Computed values

r2SCAN meta-GGA run on SrP2O6 [#9] finished: r2SCAN electronic dielectric constant = 2.49
HSE06 hybrid DFT run on PtGe2O6 [P42/mnm] finished: calculated E_gap = 3.5 eV
r2SCAN meta-GGA run on Li2Pt [P6/mmm] finished: formation energy per atom = -0.6 eV atom⁻¹
r2SCAN meta-GGA run on Rb5K5Cd3O8 [Cm] finished: r2SCAN electronic dielectric constant = 3.49
r2SCAN meta-GGA run on Rb3(SO4)F [P-43m] finished: formation energy per atom = -2.2 eV atom⁻¹
r²SCAN+rVV10 run on 1T-HfSe2 [P-3m1] finished: formation energy per atom = -1.5 eV atom⁻¹
r²SCAN+rVV10 run on HgAu2(CN)4 [#21] finished: average volume per atom = 17 Å³ per atom
r²SCAN+U run on CaYTi2O6 [P21] finished: formation energy per atom = -3.5 eV atom⁻¹
HSE06 hybrid DFT run on BaYAgTe3 [Cmcm] finished: calculated E_gap = 1.4 eV
r²SCAN+U run on Ca5Ti5Ge2F38 [#2] finished: net magnetic moment μ = 0.0 μB per atom
DFT (PBE) run on ThRu2B2 (thorium ruthenium boride) [#70] finished: calculated E_gap = 0.0 eV
r2SCAN meta-GGA run on Ni5Fe4S8 [F-43m] finished: maximum local moment m_max = 3.00 μB, volume magnetization μ0M = 0.04 T, magnitude of the spin polarisation P at the Fermi energy = 20 %